Within vdW-DF, C₄Ga₃Ru in Immm (remark: doubtful: it includes the strain energy of another functional's geometry) is found to have a formation energy of 0.82 eV/atom.
Within vdW-DF2, anatase-type SnO2 in I41/amd is found to have a theoretical lowest direct band-gap energy E_dir of 0.570 eV. In the lab, SnO2 (rutile, P42/mnm) shows a band gap of 3.7 eV (0 K).
Within DFT-PBE, Ni in Fm-3m is found to have a net magnetic moment μ of 0.61 μB/atom. Experimentally, Ni (Fm-3m) has a saturation moment per atom of 0.616 μB (extrapolated to 0 K).
Si₂WZr in P-6m2 was studied in DFT-PBE (remark: without LO-TO splitting), where its highest phonon wavenumber at q = 0 (without LO–TO splitting) equals 450 1/cm.
Sn2SiGeS8 in Pmmm was studied in DFT-PBEsol, where its DOS within ~0.4 eV of EF equals 0.197 states/eV per atom.
MoO₆Pb₂Ti in Fm-3m was studied in DFT-PBE (remark: doubtful), where its net magnetic moment μ equals 0.07 μB/atom.
orthorhombic Se₂Si (under biaxial strain of +3% in the (100) plane) was studied in PET-OMat-S+D3(BJ) (machine-learned potential), where its lowest ω_opt(Γ) (< 0 if imaginary) equals 52.96 1/cm.
CdAl2Se4 in Fd-3m (on the lattice of CdCr2Se4) was studied in DFT-PBE, where its CBM effective mass equals 0.09 m_e.
Ti3VO8 in Immm was studied in DFT-PBEsol, where its cell length a equals 5.843 Å, its b-axis length equals 6.470 Å, its unit cell dimension c equals 6.499 Å, its crystal density equals 4.360 g/cm³ and its mean distance to the closest neighbouring atom equals 1.929 Å.
ordered W₀.₅Mo₀.₅Al₅ in P312 was studied in EAM (force field), where its lowest ω_opt(Γ) (< 0 if imaginary) equals 46.15 1/cm.
Al₂GaInO₆ in P-6m2 (at a pressure of 6 GPa) was studied in DFT-PBEsol, where its cell length a equals 3.225 Å, its unit cell dimension c equals 11.74 Å, its crystal density equals 5.256 g/cm³, its mean distance to the closest neighbouring atom equals 1.956 Å and its mean distance d_avg of the 6 nearest atoms from the Al site equals 2.050 Å.
Al₂O₆PbTi in I-42m was studied in DFT (LDA), where its V/N equals 9.7 Å^3/atom.